First-principles data

Q: What does r²SCAN+rVV10 give for a free-standing (010) slab of polar orthorhombic (Pca21) HfO2 with 6 cation layers (spontaneous polarization along c, 2×1 cell, bare surfaces, 1 Hf replaced by Si per 53 Å² cell, dopants at the slab centre) (remark: not checked against measurements)?
A: The mean Si ECoN is 4.0, the average nearest-neighbor bond length of Si is 1.682 Å, the average atoms-in-molecules (AIM) charge on silicon is 3.21 e and the avg. bond-vector change (far from dopants) is 0.07 Å.